Simulation summary

DFT-r2SCAN predicts that an O atom (bonded to 1 Ga and 2 Zn; 3.88 Å from the defect) at an O vacancy holding one H (charge -1; as H on metal; the missing O was bonded to 1 In and 3 Zn; nearest metals In at 1.4 Å, Zn at 2.2 Å, Zn at 2.4 Å, Zn at 3.0 Å and In at 3.2 Å) in amorphous-phase InGaZnO4 (remark: such values missed their lab check; a learned potential made the glass; metals trap two of the electrons, and in HSE06 such forms are almost never as stable as charge +1; includes a lasting rearrangement of the glass) has a C_Q (e²qQ/h) of ¹⁷O of 4.80 MHz and an EFG tensor asymmetry of 0.07.